DFT results

DFT-r2SCAN predicts that the (11-20) surface of In2Ga2N3As [R3m] (8.9 Å film) has an ionization potential (IP) of 4.84 eV.
HISS gives a freestanding sheet of Sr2CaI6 [C2/m, no. 12] (2 layers) an ionization potential (IP) of 7.81 eV.
SOGGA gives a freestanding sheet of CaSb2F12 an ionization potential (IP) of 10.61 eV.
mBEEF gives a freestanding sheet of AlGeTe3 an ionization potential (IP) of 5.74 eV.